{"formula": "bare (0001) face of ruthenium", "case": "reaction [C2H3O2]* + Ti(NMe2)4 → NMe2* + [C2H3O2]Ti(NMe2)3* (Ti(NMe2)4 = tetrakis(dimethylamido)titanium) at a full inhibitor layer of acetic acid (bound by AcOH → C2H3O2* + ½ H2; 7.6 per nm²), less one molecule per cell,, 1.57 nm² cell, gas at 10 Pa", "xc": "transition-state theory on rev-vdW-DF2//r²SCAN+rVV10", "remark": "not checked against measurements; a chelated product may be lower; a product has no bond to the surface, and might desorb; the product can fall back, so it assumes a further step that takes 1 s; with estimated vibrations", "log₁₀ of the net reaction rate per surface site (s⁻¹) at 150 °C, side reactions ignored": -30.3, "log₁₀ of the net reaction rate per surface site (s⁻¹) at 250 °C, side reactions ignored": -25.9, "log₁₀ of the net reaction rate per surface site (s⁻¹) at 350 °C, side reactions ignored": -24.1}
{"formula": "bare (110) face of molybdenum", "case": "reaction HfCp(NMe2)3 → Hf(NMe2)3* + C5H5* (HfCp(NMe2)3 = (cyclopentadienyl)tris(dimethylamido)hafnium), 1.12 nm² cell, gas at 10 Pa", "xc": "transition-state theory on rev-vdW-DF2//r²SCAN+rVV10", "remark": "this method missed its lab check on sticking probabilities; a higher saddle may lie on the way; crowded by its periodic images; the saddle covers only part of the step; with estimated vibrations", "log₁₀ of the net reaction rate per surface site (s⁻¹) at 150 °C, side reactions ignored": 3.7, "log₁₀ of the net reaction rate per surface site (s⁻¹) at 250 °C, side reactions ignored": 4.1, "log₁₀ of the net reaction rate per surface site (s⁻¹) at 350 °C, side reactions ignored": 4.0, "log₁₀ of the net reaction rate per surface site (s⁻¹) at 450 °C, side reactions ignored": 3.9}
{"formula": "amorphous Si₃N₄ with surface densities of 4.3 NH₂ and 4.3 NH per nm²", "case": "reaction N-H* + Hf(NO3)4 → N-Hf(NO3)3* + HNO3 at a full inhibitor layer of acetic acid (bound by AcOH + NH2* → C2H3O2* + NH3; 4.3 per nm²), 1.16 nm² cell, gas at 10 Pa", "xc": "transition-state theory on rev-vdW-DF2//r²SCAN+rVV10", "remark": "not checked against measurements; from a constrained structure, not a true saddle; its edge-sharing tetrahedra may be unusually reactive; one patch of a glass that a learned potential made; the slab has a lower form; with estimated vibrations", "log₁₀ of the net reaction rate per surface site (s⁻¹) at 150 °C, side reactions ignored": -13.7, "log₁₀ of the net reaction rate per surface site (s⁻¹) at 250 °C, side reactions ignored": -11.7, "log₁₀ of the net reaction rate per surface site (s⁻¹) at 350 °C, side reactions ignored": -10.4}
{"formula": "methylated amorphous SiO₂ with 2.8 Si-CH₃/nm² and 1.4 OH/nm² (model of SiOCH)", "case": "reaction [CHO2]* + Ru(tmm)(CO)3 → [CHO2]Ru(tmm)(CO)2* + CO (Ru(tmm)(CO)3 = tricarbonyl(trimethylenemethane)ruthenium) at a full inhibitor layer of HCOOH (bound by HCOOH + OH* → CHO2* + H2O; 1.4 per nm²), 1.45 nm² cell, gas at 10 Pa", "xc": "transition-state theory on HSE06-D3(BJ)//r²SCAN+rVV10", "remark": "not checked against measurements; an unconfirmed saddle; one patch of a glass that a learned potential made; the slab may have a lower form; with estimated vibrations", "log₁₀ of the net reaction rate per surface site (s⁻¹) at 150 °C, side reactions ignored": -18.3, "log₁₀ of the net reaction rate per surface site (s⁻¹) at 250 °C, side reactions ignored": -14.9, "log₁₀ of the net reaction rate per surface site (s⁻¹) at 350 °C, side reactions ignored": -12.6}